compound  symmetry  case  theory  remark  total spin magnetic moment of the cell [μB]  largest single-site spin moment (m_max) [μB]
CdSnWO6  P42nm  neutral Cd vacancy, 36-atom cell  optPBE-vdW  doubtful: the cell isn't fully relaxed  1.35  0.153
copper metasilicate  Pmma  silver substitutional on copper (AgCu), 1 in 8  LDA+U  not the ground state; doubtful  4  0.695
α-bismuth ferrite  -  zinc substitutional on bismuth (ZnBi), 1 in 6  r2SCAN  -  1  3.921
Rb4MoS4  P-43m  neutral S vacancy, 36-atom cell  r2SCAN  -  8.001  1.859
Sc2In3AlN6  Cm  neutral native nitrogen interstitial (N_i), 24-atom cell  WC  doubtful: the moment doesn't fit the electron count, so bands are partly filled on this k-mesh  0.875  0.297
K2H2VOF5  C2/c  lead substitutional on vanadium (Pb_V), 1 in 4  r2SCAN  -  5  1.370
Hg3S2F2  I2_13  oxygen substitutional on fluorine (OF), 25% O  HSE06  -  1  0.708
NiSe2V2O10  P-1  neutral native nickel interstitial (Ni_i), 30-atom cell  AM05+U  -  6.001  1.782
akimotoite (magnesium metasilicate)  R-3  arsenic substitutional on magnesium (AsMg), 1 in 8  r2SCAN  -  1  0.331
stannite-type Cu2HgGeS4  -  arsenic substitutional on mercury (AsHg), 1 in 4  PBEsol  doubtful  0.185  0.051
VAl4O7  Cmcm  neutral aluminum vacancy (Vac_Al) (site 2 of 2), 48-atom cell  r2SCAN  -  9  2.392
ZrGe2N4  R3m  Fe substituting for Ge (3-fold site), 1 in 8  r2SCAN  -  4.002  3.402